Simulation summary

Within r2SCAN+U, cotunnite-type manganese(II) fluoride is found to have a bulk elastic modulus of 85 GPa. Experimentally, MnF2 (P42/mnm) has a bulk modulus of 86 GPa.

Within DFT-r2SCAN, AgNiPd3Se4 (P2_1) is found to have a bulk elastic modulus of 83 GPa.

CrOF (Pmn2_1) was studied in r2SCAN+U, where its bulk elastic modulus equals 174 GPa.

Nb3Mo9Mn8C4 (R32) was studied in DFT-r2SCAN, where its bulk elastic modulus equals 199 GPa.